Zr2CoNi (Amm2) (-1% uniaxial strain along [001]) was studied in PBEsol+DMFT, where its largest screened d-shell local moment in the paramagnetic phase equals 0.099 μB, its largest instantaneous d-electron local moment equals 1.432 μB and its QP mass enhancement equals 1.117. CoPdNi4 (C2/m) was studied in PBEsol+DMFT, where its largest screened d-shell local moment in the paramagnetic phase equals 1.505 μB, its largest instantaneous d-electron local moment equals 1.841 μB and its QP mass enhancement equals 2.987. Ti5CrSn2O (Cm) was studied in PBEsol+DMFT, where its largest screened d-shell local moment in the paramagnetic phase equals 0.423 μB, its largest instantaneous d-electron local moment equals 2.034 μB and its QP mass enhancement equals 1.346. VReSe3Te (Pm) (-3% biaxial strain in the (001) plane) was studied in PBEsol+DMFT, where its largest screened d-shell local moment in the paramagnetic phase equals 0.095 μB, its largest instantaneous d-electron local moment equals 1.782 μB and its QP mass enhancement equals 1.090.